| crystal | symmetry | system | functional | remark | result | expt. |
|---|---|---|---|---|---|---|
| hcp Tc | P63/mmc | (10-10) slab, film 11.8 angstroms in thickness | vdW-DF | - | surface energy σ 2.47 J/m^2 | - |
| TiTaSi2 | R-3m | (11-20) slab, film 3.6 angstroms in thickness | PBE | - | work function Φ 4.40 eV | - |
| SnPt2SSe5 | Cm | freestanding sheet, layer count 1 | PBEsol | doubtful | CBM depth below vacuum 4.51 eV | - |
| W2SSe3 | P2/m | sheet, 1 layer | PBE+D3(BJ) | - | cleaving energy 0.58 J/m^2 | - |
| BaTi2As2O | P4/mmm | neutral As on the Ti site, simulation box of 24 atoms | PBEsol | - | average nearest-neighbor outward relaxation at the defect site 0.065 Å; greatest distance moved by any host atom 0.065 Å | - |
| Sc2InAl2N5 | R3m | neutral Al-on-In antisite, 40-atom cell, from the pure elements | SevenNet-l3i5+D3(BJ) (machine-learned potential) | - | defect formation energy -2.76 eV | - |
| MoVSeTe3 | P3m1 | Br incorporated on the Te sublattice (site 1 of 3), 1 of 12 replaced | r2SCAN+D3(BJ) | - | cell parameter a 3.511 Å; c 13.46 Å; mean dopant–neighbour distance over the 3 closest atoms 2.611 Å; change in average atomic volume -1.076 % | - |
| VO2(R) | - | - | revPBE | - | density of states within about 0.2 eV of the Fermi energy 0.473 states/eV per atom; electron spin polarization in an energy window around EF 98.84 %; largest single-site spin moment (m_max) 1.045 Bohr magnetons | - |
| PtNi3Al4 | Cmmm | (100) surface, 14.6 Å film | r2SCAN | - | work function Φ 4.34 eV | - |
| Na4Ta3NbO12 | Im-3m | - | PBE | doubtful: it includes the strain energy of another functional's geometry | ΔE_mix vs. Pm-3m NaTaO3 and Pm-3m NaNbO3 0.365 meV per atom | - |
| AlVN2H | P-6m2 | at a (0001) biaxial strain of +2%, indices referred to the ordered structure's axes | PBEsol | - | cell parameter a 2.967 Å; c 5.984 Å | - |
| CaSi2 | - | (11-20) film, about 10 Å thick, with Sr for the outermost Ca | PBEsol | - | work function Φ 3.50 eV | - |
| Zn3SO2 | Cmc21 | (110) slab, film 15.3 angstroms in thickness | MACE-MPA-0 (machine-learned potential) | - | surface energy σ 0.50 J/m^2 | - |
| Y2Re4SiGeC2 | Amm2 | - | MS2 | doubtful: it includes the strain energy of another functional's geometry | heat of formation -0.32 eV/atom | - |
| karrooite (MgTi2O5) | Cmcm | (001) slab, film 15.2 angstroms in thickness | MACE-MPA-0 (machine-learned potential) | - | surface energy σ 1.11 J/m^2 | - |
| AgAlSSe | Cc | (010) slab, film 12.2 angstroms in thickness | r2SCAN | - | ionization potential 6.02 eV | - |
| CaGa4O7 | C2/c | neutral O vacancy (site 4 of 4), 24-atom cell, from the pure elements | MACE-MPA-0 (machine-learned potential) | - | defect formation energy 4.75 eV | - |
| ZrTa3C4 | Pm-3m | - | LDA | doubtful: it includes the strain energy of another functional's geometry | heat of formation -0.73 eV/atom | - |
| WMoO6 | Pm | freestanding sheet, layer count 1 | LAK | doubtful | CBM depth below vacuum 7.00 eV | - |
| TaW2 | P-3m1 | (10-10) surface, 11.8 Å film | r2SCAN | - | calculated band-gap energy 0.00 eV | - |
| low cristobalite (SiO2) | - | (001) slab, film 8.8 angstroms in thickness | rev-vdW-DF2 | doubtful: it includes the strain energy of another functional's geometry | surface energy σ 1.97 J/m^2 | SiO2 (amorphous, fused silica): mean surface energy = 0.3 J/m² (approximate, solid-vapour) |
| MgSn2O3 | P21/m | (010) slab, film 8.0 angstroms in thickness | PBE0@PBE | - | calculated minimum direct band gap 2.661 eV | - |
| NaAg3F4 | Pm-3m | - | PBE+D3(BJ) | doubtful | density of states within about 0.4 eV of the Fermi energy 0.089 states/eV per atom | - |
| Ca4MgPb3Ge4 | P-43m | - | SevenNet-l3i5 (machine-learned potential) | - | heat of formation -0.38 eV/atom | - |